When Si7C5Ge2 (space group R3m, no. 160) is calculated with r2SCAN+rVV10, the heat of formation is 0.06 eV atom⁻¹.
We ran r²SCAN on ZnInGaSe3Te (space group P1, no. 1) (P1 configuration, 67% heteroatomic pairs) and found that its heat of formation is -0.67 eV atom⁻¹.
When SrSnS3 (space group Cmcm, no. 63) is calculated with r²SCAN, the heat of formation is -1.27 eV atom⁻¹.
When LaMnC2 (space group P41) is calculated with PET-OMat-S (machine-learned potential), the heat of formation is -0.20 eV atom⁻¹.
We ran PET-OMAD-S (machine-learned potential) on SrAuIn2Ge (space group I4mm) and found that its heat of formation is -0.50 eV atom⁻¹.
When Ta2VMn3 (space group P63/mmc, no. 194) is calculated with r²SCAN (remark: doubtful), the heat of formation is -0.12 eV atom⁻¹.
We ran r2SCAN+D3(BJ) on Ti4SnSe10 (space group P-3m1, no. 164) and found that its heat of formation is -1.11 eV atom⁻¹.
We ran GGA-PBEsol on Ni3Sn2Bi (space group Cmcm, no. 63) and found that its heat of formation is -0.23 eV atom⁻¹.
When ScZrRuIn (space group P4mm, no. 99) is calculated with HSE, the heat of formation is -0.67 eV atom⁻¹.
We ran GGA-PBEsol on TiSiP (space group P4/nmm, no. 129) and found that its heat of formation is -0.78 eV atom⁻¹.
We ran MACE-MPA-0 (machine-learned potential) on RuN2 (space group Pnnm) and found that its heat of formation is 0.33 eV atom⁻¹.
We ran BEEF-vdW on Rh4AuSn3 (space group P4/mmm, no. 123) and found that its heat of formation is -0.31 eV atom⁻¹.
We ran GGA-PBEsol on In2Ga3Al2P7 (space group R3m) and found that its heat of formation is -0.37 eV atom⁻¹.
We ran SevenNet-0 (machine-learned potential) on YTeF (space group P63/mmc, no. 194) and found that its heat of formation is -2.52 eV atom⁻¹.
When Li3GaH6 (space group C2/m, no. 12) is calculated with PET-OMat-S (machine-learned potential), the heat of formation is -0.15 eV atom⁻¹.
We ran GGA-PBEsol on ZrSiC2 (space group R3m) and found that its heat of formation is -0.03 eV atom⁻¹.